Simulation summary

Task: estimate the transition-state theory on rev-vdW-DF2//r2SCAN+rVV10 result for the reaction H* + H* → H2(g) (recombinative desorption) at the two atoms of one dimer (Si-H and Si-H) on otherwise clean Si(001)-2×1, strained by −1.5% in its plane (2.29 nm² cell) (remark: r2SCAN+rVV10 missed its lab check on barriers).
Answer: log10 of the rate constant of crossing the barrier in s⁻¹ (400 °C) -3.3, log10 of the rate constant of crossing the barrier in s⁻¹ (600 °C) 0.6, log10 of the rate constant of crossing the barrier in s⁻¹ (800 °C) 3.0 and log10 of the rate constant of crossing the barrier in s⁻¹ (1000 °C) 4.7

Q: What does transition-state theory on HSE06-D3(BJ)//r2SCAN+rVV10 with a CCSD(T) cluster correction give for the reaction O-H* + SiH3Me → O-SiH2Me* + H2 (first ligand exchange) on amorphous SiO2 with 4.1 OH per nm² (1.45 nm² cell) (remark: r2SCAN+rVV10 missed its lab check on barriers; one patch of a glass that a learned potential made)?
A: The log10 of the rate constant of crossing the barrier in s⁻¹ (from the adsorbed state, 300 °C) is -3.9 and the log10 of the rate constant of crossing the barrier in s⁻¹ (from the adsorbed state, 400 °C) is -1.7.